First-principles data

PBE run on rhombohedral perovskite lanthanum manganite, moments aligned ferromagnetically finished: maximum local spin moment = 3.414 μ_B; vs measured: LaMnO3 (orthorhombic, Pnma): ordered moment 3.87 μB (for Mn)